DFT results

Br1 N3 Na2 (P4/mbm); DFT-PBEsol; volume per atom: 16.9 Å³/atom